When a 2D sheet of Bi₂S₃ (R3̄m) (2L) is calculated with r²SCAN+D3(BJ), the electron affinity χ is 5.23 eV. We ran PBE0@PBE on a 2D sheet of Sn₂SeS₃ (P3̄m1) (1L nanosheet) and found that its theoretical bandgap is 2.67 eV. When Fe replacing Sn (FeSn) in SnSeO₄ (Pnma) (substitution level 1/4) is calculated with BLYP, the net μ_spin per cell is 4 μB and the largest single-site spin moment (m_max) is 3.468 μB. We ran DFT (PBE) on the (101̄0) surface of Al₆Cu₂Ru (P3̄m1) (10.6-Å-thick slab) and found that its work function is 4.38 eV. When FeHfSe (F4̄3m) is calculated with DFT (PBE), the average volume per atom is 16.5 Å³/atom. When the (110) surface of Si₃C₂Ge (C222₁) (13.7-Å-thick slab) is calculated with HSE06@PBE, the E_vac − E_VBM is 5.03 eV. We ran PBE+D3(BJ) on a 2D sheet of HfTe₂ (P3̄m1) (4L) and found that its work function is 4.76 eV. We ran DFT (PBEsol) on W₂Ti (Fmmm) and found that its average volume per atom is 15.7 Å³/atom.